Simulation summary

Al(CH$_3$)* → Al* + CH$_3$* on Ru(0001) by harmonic transition-state theory on optB88-vdW//rev-vdW-DF2 (remark: the same calculation in rev-vdW-DF2 missed its lab check on barriers) → log10 of the rate constant of the forward reaction in s⁻¹ at 200 °C 2.7, log10 of the rate constant of the forward reaction in s⁻¹ at 300 °C 4.2, log10 of the rate constant of the forward reaction in s⁻¹ at 400 °C 5.3, log10(k$_{rev}$/s⁻¹) at 300 °C, per site at unit coverages 8.2
the reaction CHCHCHCHCHC* → CHCCHCHCHC* + H* on Ru/Si-terminated CsCl-type RuSi(110) by harmonic transition-state theory on RPBE//rev-vdW-DF2 (remark: the barrier may be too low, as DFT didn't follow the whole path) → log10 of the rate constant of the forward reaction in s⁻¹ at 200 °C 6.1, log10 of the rate constant of the forward reaction in s⁻¹ at 300 °C 7.4, log10 of the rate constant of the forward reaction in s⁻¹ at 400 °C 8.4, log10(k$_{rev}$/s⁻¹) at 300 °C, per site at unit coverages 5.8